{"compound": "amorphous SiO2 after drying, with 1.4 free OH/nm² and exposed, strained Si centers", "system": "C atom (bonded to 3 H and Si; C-Si 1.85 Å) of intact adsorbed SiMe3(NHSiMe3), 0.69 nm⁻² coverage", "method": "r2SCAN ΔSCF on r2SCAN+rVV10 geometries", "remark": "not checked against measurements; one small patch, and a learned potential made the glass; the surface is metastable, as it has a lower form", "core-level C 1s binding-energy shift (relative to C bonded to 3 H and Si in gaseous SiMe3(NHSiMe3)) [eV]": 0.28}
{"compound": "hydroxylated m-HfO2(-111) slab with 2.3 singly coordinated and 2.3 bridge-bonded OH groups per nm² of surface", "system": "C atom (in C7H9Ru; bonded to H, 2 C and Ru; one of 4 alike) of the adsorbed product of the step O-H* + Ru(EtCp)(dmpd) → O-Ru(EtCp)* + Hdmpd (dmpd = 2,4-dimethylpentadienyl), 0.76 nm⁻² coverage", "method": "HSE06 ΔSCF on r2SCAN+rVV10 geometries", "remark": "not checked against measurements; the product may have lower forms", "core-level C 1s binding-energy shift (relative to C bonded to H, 2 C and Ru in gaseous Ru(EtCp)(dmpd), C-C 1.43 Å, C-Ru 2.22 Å) [eV]": 0.13}